Relaxed structures from a DFT study of the reaction SiH2Cl* → SiH2* + Cl* (decomposition of an adsorbed fragment; the group's Cl moves to a surface Si atom that is three or more bonds from its site, and its Si atom bonds to a surface Si atom that is two bonds from its site) at the two atoms of one dimer (Si-SiH2Cl and Si-Cl) on otherwise clean Si(001)-2×1, strained by +3.0% in its plane

They can include metastable forms and reference structures, such as a clean host or a free molecule. Learned potentials proposed many of the starting structures, and made any amorphous part.

A slab (Cl2H34Si113), relaxed in r2SCAN+rVV10 with the first 64 atoms held:
149
Lattice="15.836 0 0 0 15.836 0 0 0 25" pbc="T T F"
H 1.98 0.826 6
H 5.939 0.826 6
H 9.898 0.826 6
H 13.857 0.826 6
H 1.98 3.134 6
H 5.939 3.134 6
H 9.898 3.134 6
H 13.857 3.134 6
H 1.98 4.785 6
H 5.939 4.785 6
H 9.898 4.785 6
H 13.857 4.785 6
H 1.98 7.093 6
H 5.939 7.093 6
H 9.898 7.093 6
H 13.857 7.093 6
H 1.98 8.743 6
H 5.939 8.743 6
H 9.898 8.743 6
H 13.857 8.743 6
H 1.98 11.052 6
H 5.939 11.052 6
H 9.898 11.052 6
H 13.857 11.052 6
H 1.98 12.703 6
H 5.939 12.703 6
H 9.898 12.703 6
H 13.857 12.703 6
H 1.98 15.011 6
H 5.939 15.011 6
H 9.898 15.011 6
H 13.857 15.011 6
Si 1.98 1.98 6.942
Si 5.939 1.98 6.942
Si 9.898 1.98 6.942
Si 13.857 1.98 6.942
Si 1.98 5.939 6.942
Si 5.939 5.939 6.942
Si 9.898 5.939 6.942
Si 13.857 5.939 6.942
Si 1.98 9.898 6.942
Si 5.939 9.898 6.942
Si 9.898 9.898 6.942
Si 13.857 9.898 6.942
Si 1.98 13.857 6.942
Si 5.939 13.857 6.942
Si 9.898 13.857 6.942
Si 13.857 13.857 6.942
Si 0 1.98 8.273
Si 3.959 1.98 8.273
Si 7.918 1.98 8.273
Si 11.877 1.98 8.273
Si 0 5.939 8.273
Si 3.959 5.939 8.273
Si 7.918 5.939 8.273
Si 11.877 5.939 8.273
Si 0 9.898 8.273
Si 3.959 9.898 8.273
Si 7.918 9.898 8.273
Si 11.877 9.898 8.273
Si 0 13.857 8.273
Si 3.959 13.857 8.273
Si 7.918 13.857 8.273
Si 11.877 13.857 8.273
Si 3.987 0.004 9.613
Si 7.882 0.006 9.62
Si 11.876 0.01 9.622
Si 15.78 0.001 9.596
Si 11.938 3.945 9.584
Si 3.999 3.955 9.586
Si 7.895 3.955 9.587
Si 15.826 3.957 9.602
Si 3.978 7.925 9.589
Si 7.872 7.921 9.589
Si 11.921 7.93 9.574
Si 15.798 7.921 9.584
Si 4.007 11.87 9.607
Si 7.896 11.872 9.61
Si 11.89 11.869 9.626
Si 15.808 11.875 9.612
Si 1.952 0.001 10.82
Si 9.926 3.931 10.788
Si 2.006 3.967 10.839
Si 1.962 7.918 10.816
Si 9.908 7.945 10.774
Si 1.997 11.867 10.841
Si 9.87 0.031 10.899
Si 9.88 11.849 10.895
Si 13.834 0.004 11.033
Si 5.941 3.946 10.993
Si 13.882 3.947 11.018
Si 5.917 7.933 11.007
Si 13.859 7.923 10.999
Si 5.959 11.865 11.042
Si 13.855 11.878 11.041
Si 5.935 0.012 11.059
Si 9.984 5.942 11.941
Si 1.978 1.976 12.11
Si 2.021 5.955 12.114
Si 1.995 9.879 12.117
Si 1.974 13.86 12.111
Si 9.864 2.035 12.193
Si 9.856 9.841 12.172
Si 9.878 13.857 12.158
Si 5.918 5.931 12.323
Si 5.941 2.012 12.444
Si 13.864 1.982 12.426
Si 13.879 5.942 12.361
Si 5.936 9.884 12.44
Si 13.837 9.881 12.406
Si 5.927 13.849 12.423
Si 13.858 13.865 12.426
Si 8.1 5.94 13.277
Si 11.773 5.934 13.502
Si 0.133 1.878 13.631
Si 11.762 2.028 13.645
Si 3.831 2.084 13.625
Si 3.859 5.894 13.61
Si 0.12 5.981 13.589
Si 0.101 9.846 13.605
Si 11.737 9.841 13.624
Si 3.826 9.94 13.614
Si 3.826 13.763 13.624
Si 8.014 13.856 13.646
Si 11.753 13.856 13.632
Si 0.127 13.964 13.629
Si 8.012 2.113 13.731
Si 8.009 9.772 13.718
Si 2.955 0.006 14.341
Si 1.042 3.945 14.326
Si 1.021 11.891 14.328
Si 8.738 0.045 14.636
Si 11.035 0.027 14.648
Si 8.741 11.832 14.636
Si 11.033 11.847 14.644
Si 11.092 4.034 14.708
Si 11.087 7.834 14.734
Si 0.851 7.91 14.733
Si 3.267 7.915 14.74
Si 8.699 4.206 14.779
Si 8.676 7.678 14.775
Si 3.261 3.99 14.938
Si 3.238 11.854 14.926
Si 0.73 0.002 14.985
H 6.51 5.926 16.258
Si 8.001 5.939 16.309
Cl 11.821 7.752 16.684
Cl 3.958 7.93 16.703
H 8.434 5.945 17.734

A slab (Cl2H34Si113), relaxed in r2SCAN+rVV10 with the first 64 atoms held:
149
Lattice="15.836 0 0 0 15.836 0 0 0 25" pbc="T T F"
H 1.98 0.826 6
H 5.939 0.826 6
H 9.898 0.826 6
H 13.857 0.826 6
H 1.98 3.134 6
H 5.939 3.134 6
H 9.898 3.134 6
H 13.857 3.134 6
H 1.98 4.785 6
H 5.939 4.785 6
H 9.898 4.785 6
H 13.857 4.785 6
H 1.98 7.093 6
H 5.939 7.093 6
H 9.898 7.093 6
H 13.857 7.093 6
H 1.98 8.744 6
H 5.939 8.744 6
H 9.898 8.744 6
H 13.857 8.744 6
H 1.98 11.052 6
H 5.939 11.052 6
H 9.898 11.052 6
H 13.857 11.052 6
H 1.98 12.703 6
H 5.939 12.703 6
H 9.898 12.703 6
H 13.857 12.703 6
H 1.98 15.011 6
H 5.939 15.011 6
H 9.898 15.011 6
H 13.857 15.011 6
Si 1.98 1.98 6.943
Si 5.939 1.98 6.943
Si 9.898 1.98 6.943
Si 13.857 1.98 6.943
Si 1.98 5.939 6.943
Si 5.939 5.939 6.943
Si 9.898 5.939 6.943
Si 13.857 5.939 6.943
Si 1.98 9.898 6.943
Si 5.939 9.898 6.943
Si 9.898 9.898 6.943
Si 13.857 9.898 6.943
Si 1.98 13.857 6.943
Si 5.939 13.857 6.943
Si 9.898 13.857 6.943
Si 13.857 13.857 6.943
Si 0 1.98 8.273
Si 3.959 1.98 8.273
Si 7.918 1.98 8.273
Si 11.877 1.98 8.273
Si 0 5.939 8.273
Si 3.959 5.939 8.273
Si 7.918 5.939 8.273
Si 11.877 5.939 8.273
Si 0 9.898 8.273
Si 3.959 9.898 8.273
Si 7.918 9.898 8.273
Si 11.877 9.898 8.273
Si 0 13.857 8.273
Si 3.959 13.857 8.273
Si 7.918 13.857 8.273
Si 11.877 13.857 8.273
Si 15.774 0 9.597
Si 4.018 3.962 9.604
Si 7.902 3.964 9.613
Si 11.906 3.97 9.625
Si 15.811 3.961 9.608
Si 3.97 7.912 9.593
Si 7.868 7.918 9.592
Si 11.919 7.906 9.581
Si 15.789 7.915 9.589
Si 4.008 11.886 9.582
Si 7.897 11.88 9.59
Si 11.948 11.889 9.582
Si 15.827 11.88 9.598
Si 3.98 15.832 9.613
Si 7.868 15.83 9.615
Si 11.873 15.827 9.621
Si 1.944 0.001 10.822
Si 2.006 3.959 10.823
Si 1.952 7.918 10.822
Si 9.901 7.897 10.78
Si 2.014 11.881 10.821
Si 9.935 11.896 10.781
Si 9.895 3.993 10.886
Si 9.855 15.801 10.886
Si 13.827 0 11.034
Si 5.967 3.967 11.049
Si 13.867 3.966 11.048
Si 5.907 7.905 11.01
Si 13.852 7.91 11.016
Si 5.944 11.897 11.001
Si 13.891 11.88 11.022
Si 5.924 15.823 11.06
Si 9.99 9.897 11.957
Si 1.973 1.98 12.107
Si 9.876 1.978 12.141
Si 1.974 5.939 12.108
Si 1.995 9.9 12.104
Si 1.974 13.858 12.108
Si 9.87 5.994 12.174
Si 9.846 13.798 12.173
Si 5.914 9.907 12.327
Si 5.93 1.981 12.432
Si 13.851 1.977 12.427
Si 5.933 5.955 12.443
Si 13.848 5.953 12.432
Si 13.897 9.891 12.383
Si 13.864 13.854 12.414
Si 5.941 13.832 12.456
Si 8.097 9.909 13.285
Si 11.783 9.889 13.521
Si 0.124 1.881 13.628
Si 8.026 1.898 13.646
Si 3.821 2.077 13.627
Si 11.742 2.057 13.634
Si 3.822 5.839 13.624
Si 11.73 5.944 13.64
Si 0.124 6.043 13.627
Si 0.144 9.801 13.613
Si 3.852 10.001 13.616
Si 3.822 13.753 13.627
Si 11.756 13.781 13.616
Si 0.127 13.955 13.632
Si 8.004 6.09 13.73
Si 8.025 13.787 13.739
Si 1.001 3.962 14.336
Si 2.96 7.925 14.326
Si 1.013 11.878 14.336
Si 2.945 15.832 14.339
Si 8.892 3.991 14.374
Si 10.851 15.821 14.355
Si 11.114 7.971 14.74
Si 11.076 11.794 14.742
Si 8.705 8.178 14.78
Si 8.667 11.661 14.772
Si 11.114 3.994 14.859
Si 8.639 15.794 14.889
Si 0.719 0.001 14.989
Si 3.226 3.959 14.983
Si 0.739 7.926 14.972
Si 3.24 11.873 14.985
H 6.536 9.897 16.28
Si 8.029 9.912 16.317
Cl 11.827 8.009 16.693
Cl 11.81 11.795 16.688
H 8.468 9.917 17.741
